Relaxed structures from a DFT study of CHOH adsorbed on Mo(321) precovered with 9.0 CO per nm²

They can include metastable forms and reference structures, such as a clean host or a free molecule. Learned potentials proposed many of the starting structures, and made any amorphous part.

A slab (C11H2Mo66O11), relaxed in rev-vdW-DF2 with the first 30 atoms held:
90
Lattice="9.9571 0 0 -1.9914 11.1768 0 0 0 25" pbc="T T F"
Mo 0 0 6
Mo 7.966 1.863 6
Mo 5.974 3.726 6
Mo 3.983 5.588 6
Mo 1.991 7.451 6
Mo 0 9.314 6
Mo 2.987 0.532 6.841
Mo 0.996 2.395 6.841
Mo 8.961 4.258 6.841
Mo 6.97 6.121 6.841
Mo 4.978 7.983 6.841
Mo 2.987 9.846 6.841
Mo 5.974 1.065 7.683
Mo 3.983 2.927 7.683
Mo 1.991 4.79 7.683
Mo 0 6.653 7.683
Mo 7.966 8.516 7.683
Mo 5.974 10.379 7.683
Mo 8.961 1.597 8.525
Mo 6.97 3.46 8.525
Mo 4.978 5.322 8.525
Mo 2.987 7.185 8.525
Mo 0.996 9.048 8.525
Mo -0.996 10.911 8.525
Mo 3.983 0.266 9.366
Mo 1.991 2.129 9.366
Mo 0 3.992 9.366
Mo 7.966 5.854 9.366
Mo 5.974 7.717 9.366
Mo 3.983 9.58 9.366
Mo 6.97 0.802 10.188
Mo 4.967 2.659 10.203
Mo 2.979 4.516 10.176
Mo 1.012 6.387 10.183
Mo -0.987 8.231 10.202
Mo 6.981 10.087 10.2
Mo 5.982 5.043 11.024
Mo 2.001 8.775 11.048
Mo 0.041 10.636 11.034
Mo 0.052 1.309 11.064
Mo 8.001 3.188 11.082
Mo 4.014 6.927 11.078
Mo 1.011 3.727 11.842
Mo 3.028 1.865 11.925
Mo -0.961 5.574 11.915
Mo 4.988 9.306 11.86
Mo 3.017 11.151 11.923
Mo 6.959 7.395 11.955
Mo 8.018 0.465 12.667
Mo 5.997 2.331 12.693
Mo 4.036 4.289 12.73
Mo 2.044 6.015 12.69
Mo 0.061 7.899 12.688
Mo 8.021 9.742 12.698
Mo 0.922 0.96 13.567
Mo 8.889 2.873 13.556
Mo 6.982 4.765 13.638
Mo 5.019 6.652 13.594
Mo 3.016 8.464 13.637
Mo 0.984 10.401 13.676
Mo 1.734 3.406 14.336
Mo 5.926 9.17 14.3
C 7.308 1.722 14.388
C 5.255 3.71 14.409
Mo -0.067 5.43 14.439
Mo 3.971 11.129 14.379
Mo 3.872 1.962 14.516
C 1.659 7.093 14.505
Mo 7.933 7.34 14.516
C -0.43 9.002 14.521
C 7.435 10.967 14.532
C 7.833 5.169 15.339
C 3.013 0.11 15.432
C 3.347 9.209 15.446
O 6.932 1.34 15.559
O 4.994 3.27 15.604
O 1.132 6.782 15.602
O 6.96 10.587 15.628
C 0.526 2.578 15.743
O -0.89 8.754 15.665
O 5.255 6.586 15.831
C 6.21 7.703 15.803
C 2.507 4.428 15.91
O 8.574 5.689 16.211
O 3.218 0.764 16.427
H 4.49 6.786 16.413
O 3.514 9.791 16.482
O -0.062 2.207 16.684
O 2.935 4.971 16.837
H 6.378 8.073 16.831

A slab (C11H2Mo66O11), relaxed in rev-vdW-DF2 with the first 30 atoms held:
90
Lattice="9.9571 0 0 -1.9914 11.1768 0 0 0 25" pbc="T T F"
Mo 0 0 6
Mo 7.966 1.863 6
Mo 5.974 3.726 6
Mo 3.983 5.588 6
Mo 1.991 7.451 6
Mo 0 9.314 6
Mo 2.987 0.532 6.841
Mo 0.996 2.395 6.841
Mo 8.961 4.258 6.841
Mo 6.97 6.121 6.841
Mo 4.978 7.983 6.841
Mo 2.987 9.846 6.841
Mo 5.974 1.065 7.683
Mo 3.983 2.927 7.683
Mo 1.991 4.79 7.683
Mo 0 6.653 7.683
Mo 7.966 8.516 7.683
Mo 5.974 10.379 7.683
Mo 8.961 1.597 8.525
Mo 6.97 3.46 8.525
Mo 4.978 5.322 8.525
Mo 2.987 7.185 8.525
Mo 0.996 9.048 8.525
Mo -0.996 10.911 8.525
Mo 3.983 0.266 9.366
Mo 1.991 2.129 9.366
Mo 0 3.992 9.366
Mo 7.966 5.854 9.366
Mo 5.974 7.717 9.366
Mo 3.983 9.58 9.366
Mo 6.97 0.798 10.194
Mo 4.968 2.662 10.204
Mo 2.981 4.519 10.174
Mo 1.011 6.389 10.181
Mo -0.987 8.233 10.201
Mo 6.98 10.083 10.204
Mo 5.982 5.03 11.015
Mo 0.037 10.636 11.037
Mo 0.047 1.308 11.056
Mo 8.002 3.186 11.08
Mo 4.016 6.93 11.083
Mo 2.009 8.775 11.058
Mo 1.011 3.729 11.836
Mo 3.03 1.867 11.911
Mo -0.97 5.574 11.915
Mo 4.982 9.318 11.887
Mo 3.01 11.157 11.931
Mo 6.964 7.394 11.954
Mo 8.03 0.448 12.673
Mo 6.005 2.328 12.691
Mo 4.036 4.281 12.733
Mo 2.046 6.017 12.69
Mo 0.047 7.899 12.689
Mo 8.001 9.73 12.703
Mo 0.95 0.997 13.54
Mo 8.893 2.876 13.547
Mo 5.017 6.692 13.53
Mo 6.959 4.743 13.64
Mo 2.988 8.478 13.661
Mo 0.965 10.392 13.666
Mo 1.734 3.433 14.332
C 7.318 1.706 14.382
C 5.245 3.694 14.412
Mo -0.093 5.417 14.432
Mo 5.887 9.178 14.362
Mo 3.956 11.166 14.42
Mo 3.869 1.941 14.498
C 1.684 7.036 14.516
Mo 7.891 7.329 14.548
C -0.447 8.934 14.516
C 7.493 11.029 14.497
C 7.822 5.158 15.33
C 2.818 0.16 15.386
C 3.027 9.368 15.411
O 6.958 1.359 15.571
O 4.981 3.237 15.603
O 1.141 6.743 15.606
C 6.026 7.359 15.622
O 6.982 10.624 15.562
C 0.486 2.667 15.738
O -0.907 8.75 15.673
C 2.549 4.43 15.915
H 5.506 6.436 15.96
O 8.556 5.731 16.186
O 3.009 0.785 16.4
O 3.24 10.015 16.413
O 5.67 8.456 16.471
O -0.127 2.319 16.672
O 2.991 4.958 16.84
H 4.765 8.355 16.84

A slab (C11H2Mo66O11), relaxed in rev-vdW-DF2 with the first 30 atoms held:
90
Lattice="9.9571 0 0 -1.9914 11.1768 0 0 0 25" pbc="T T F"
Mo 0 0 6
Mo 7.966 1.863 6
Mo 5.974 3.726 6
Mo 3.983 5.588 6
Mo 1.991 7.451 6
Mo 0 9.314 6
Mo 2.987 0.532 6.841
Mo 0.996 2.395 6.841
Mo 8.961 4.258 6.841
Mo 6.97 6.121 6.841
Mo 4.978 7.983 6.841
Mo 2.987 9.846 6.841
Mo 5.974 1.065 7.683
Mo 3.983 2.927 7.683
Mo 1.991 4.79 7.683
Mo 0 6.653 7.683
Mo 7.966 8.516 7.683
Mo 5.974 10.379 7.683
Mo 8.961 1.597 8.525
Mo 6.97 3.46 8.525
Mo 4.978 5.322 8.525
Mo 2.987 7.185 8.525
Mo 0.996 9.048 8.525
Mo -0.996 10.911 8.525
Mo 3.983 0.266 9.366
Mo 1.991 2.129 9.366
Mo 0 3.992 9.366
Mo 7.966 5.854 9.366
Mo 5.974 7.717 9.366
Mo 3.983 9.58 9.366
Mo 6.972 0.799 10.182
Mo 4.966 2.675 10.199
Mo 2.979 4.53 10.2
Mo 1.01 6.379 10.194
Mo -0.979 8.238 10.193
Mo 6.989 10.079 10.19
Mo 5.979 5.05 11.032
Mo 0.045 10.632 11.034
Mo 0.056 1.316 11.058
Mo 8.004 3.193 11.069
Mo 4.014 6.909 11.059
Mo 2.022 8.766 11.092
Mo 1.027 3.709 11.835
Mo 5.002 0.015 11.886
Mo 3.043 1.86 11.923
Mo -0.954 5.575 11.915
Mo 6.961 7.396 11.948
Mo 4.974 9.307 11.883
Mo 8.044 0.483 12.632
Mo 6.018 2.332 12.693
Mo 4.036 4.278 12.745
Mo 0.03 7.907 12.697
Mo 8.003 9.748 12.683
Mo 2.043 6.065 12.832
Mo 3.05 8.532 13.486
Mo 0.951 0.947 13.553
Mo 8.899 2.874 13.551
Mo 6.941 4.763 13.639
Mo 5.03 6.7 13.604
Mo 1.027 10.351 13.673
Mo -0.098 5.268 14.301
Mo 5.988 9.202 14.324
C 7.302 1.679 14.381
Mo 1.764 3.342 14.358
C 5.263 3.709 14.432
Mo 4.02 11.018 14.383
Mo 3.916 1.915 14.511
Mo 8.001 7.316 14.518
C -0.269 8.902 14.595
C 7.562 10.932 14.582
C 1.982 6.778 14.72
C 7.868 5.174 15.311
C 3.155 0.037 15.44
O 6.981 1.305 15.565
O 4.987 3.258 15.616
C 0.482 2.505 15.688
O -0.8 8.688 15.709
O 7.059 10.586 15.665
O 5.219 6.703 15.837
O 2.044 7.214 15.828
C 6.271 7.735 15.808
C 3.869 9.751 15.962
C 2.402 4.231 16.082
O 8.649 5.744 16.132
O 3.333 0.723 16.421
H 4.47 7.016 16.397
O -0.131 2.153 16.623
H 6.5 8.049 16.843
O 3.769 9.182 16.977
O 2.716 4.679 17.096

A slab (C11H2Mo66O11), relaxed in rev-vdW-DF2 with the first 30 atoms held:
90
Lattice="9.9571 0 0 -1.9914 11.1768 0 0 0 25" pbc="T T F"
Mo 0 0 6
Mo 7.966 1.863 6
Mo 5.974 3.726 6
Mo 3.983 5.588 6
Mo 1.991 7.451 6
Mo 0 9.314 6
Mo 2.987 0.532 6.841
Mo 0.996 2.395 6.841
Mo 8.961 4.258 6.841
Mo 6.97 6.121 6.841
Mo 4.978 7.983 6.841
Mo 2.987 9.846 6.841
Mo 5.974 1.065 7.683
Mo 3.983 2.927 7.683
Mo 1.991 4.79 7.683
Mo 0 6.653 7.683
Mo 7.966 8.516 7.683
Mo 5.974 10.379 7.683
Mo 8.961 1.597 8.525
Mo 6.97 3.46 8.525
Mo 4.978 5.322 8.525
Mo 2.987 7.185 8.525
Mo 0.996 9.048 8.525
Mo -0.996 10.911 8.525
Mo 3.983 0.266 9.366
Mo 1.991 2.129 9.366
Mo 0 3.992 9.366
Mo 7.966 5.854 9.366
Mo 5.974 7.717 9.366
Mo 3.983 9.58 9.366
Mo 6.958 0.811 10.207
Mo 4.969 2.66 10.202
Mo 2.991 4.51 10.187
Mo 1.016 6.384 10.185
Mo -0.979 8.219 10.197
Mo 6.971 10.11 10.195
Mo 7.962 3.188 11.024
Mo 5.977 5.044 11.003
Mo 2.034 8.772 11.038
Mo 0.026 1.329 11.078
Mo 4.022 6.915 11.102
Mo 0.045 10.633 11.061
Mo 3.008 1.838 11.84
Mo 1.011 3.702 11.916
Mo 8.967 5.545 11.904
Mo 6.966 7.434 11.918
Mo 5.005 9.332 11.895
Mo 3.048 11.169 11.923
Mo 8.035 0.471 12.721
Mo 1.992 6.041 12.665
Mo 0.012 7.889 12.708
Mo 8.048 9.773 12.663
Mo 6.036 2.402 12.757
Mo 4.03 4.197 12.81
Mo 7.008 4.856 13.523
Mo 5.015 6.669 13.496
Mo 0.944 10.287 13.548
Mo 0.925 1.06 13.596
Mo 8.878 2.937 13.643
Mo 3.013 8.499 13.686
Mo 1.833 3.392 14.283
Mo 3.803 1.485 14.363
Mo 8.037 7.362 14.435
Mo 6.014 9.142 14.395
C 7.331 10.951 14.402
Mo 5.907 0.049 14.544
C 7.292 1.764 14.456
Mo -0.027 5.431 14.48
C 1.824 6.969 14.566
C -0.336 9.097 14.616
C 3.896 4.881 14.704
C 7.758 5.25 15.292
C 0.019 2.465 15.378
C 3.142 9.338 15.46
O 6.989 10.599 15.592
C 2.657 0.523 15.736
O 7.004 1.355 15.656
O 1.316 6.608 15.657
O -0.877 8.747 15.688
O 3.933 5.318 15.81
C 5.849 7.893 15.991
C 4.381 2.391 16.096
O 0.602 3.681 16.058
O 8.484 5.878 16.129
H -0.155 1.704 16.154
O 3.316 10.027 16.44
O 2.126 0.147 16.711
H 0.941 3.532 16.97
O 5.785 7.325 17.003
O 4.67 2.814 17.129

A slab (C10Mo66O10), relaxed in rev-vdW-DF2 with the first 30 atoms held:
86
Lattice="9.9571 0 0 -1.9914 11.1768 0 0 0 25" pbc="T T F"
Mo 0 0 6
Mo 7.966 1.863 6
Mo 5.974 3.726 6
Mo 3.983 5.588 6
Mo 1.991 7.451 6
Mo 0 9.314 6
Mo 2.987 0.532 6.841
Mo 0.996 2.395 6.841
Mo 8.961 4.258 6.841
Mo 6.97 6.121 6.841
Mo 4.978 7.983 6.841
Mo 2.987 9.846 6.841
Mo 5.974 1.065 7.683
Mo 3.983 2.927 7.683
Mo 1.991 4.79 7.683
Mo 0 6.653 7.683
Mo 7.966 8.516 7.683
Mo 5.974 10.379 7.683
Mo 8.961 1.597 8.525
Mo 6.97 3.46 8.525
Mo 4.978 5.322 8.525
Mo 2.987 7.185 8.525
Mo 0.996 9.048 8.525
Mo -0.996 10.911 8.525
Mo 3.983 0.266 9.366
Mo 1.991 2.129 9.366
Mo 0 3.992 9.366
Mo 7.966 5.854 9.366
Mo 5.974 7.717 9.366
Mo 3.983 9.58 9.366
Mo 6.956 0.81 10.206
Mo 4.972 2.667 10.206
Mo 2.993 4.516 10.183
Mo 1.019 6.385 10.184
Mo -0.981 8.223 10.202
Mo 6.969 10.103 10.197
Mo 5.984 5.042 11.006
Mo 2.035 8.775 11.038
Mo 0.036 1.316 11.063
Mo 7.988 3.177 11.08
Mo 4.028 6.919 11.098
Mo 0.046 10.621 11.064
Mo 3.009 1.854 11.833
Mo 5.023 0 11.931
Mo 1.013 3.702 11.914
Mo -0.988 5.55 11.902
Mo 6.974 7.427 11.921
Mo 4.998 9.332 11.891
Mo 2.009 6.052 12.638
Mo 7.995 0.467 12.697
Mo 5.995 2.405 12.745
Mo 0.01 7.895 12.716
Mo 8.014 9.788 12.68
Mo 4.03 4.211 12.841
Mo 0.907 1.043 13.547
Mo 7.031 4.851 13.548
Mo 5.038 6.676 13.489
Mo 0.94 10.293 13.55
Mo 8.89 2.845 13.596
Mo 3.014 8.514 13.684
Mo 1.744 3.463 14.28
Mo 3.74 1.498 14.371
C 7.217 1.797 14.42
Mo 0.017 5.356 14.432
Mo 6.038 9.151 14.371
Mo 5.866 0.069 14.544
C 1.846 6.975 14.547
Mo 8.04 7.38 14.458
C 7.347 11.08 14.48
C -0.345 9.087 14.609
C 3.95 4.858 14.754
C 7.83 5.225 15.29
C 3.137 9.345 15.466
O 6.979 1.398 15.633
O 1.321 6.582 15.616
O 6.941 10.65 15.603
C 2.46 0.673 15.715
O -0.871 8.753 15.698
O 3.9 5.228 15.876
C 5.873 7.881 15.957
C 4.383 2.322 16.134
O 8.598 5.806 16.119
O 3.3 10.034 16.445
O 1.898 0.292 16.669
O 5.814 7.277 16.947
O 4.688 2.707 17.175
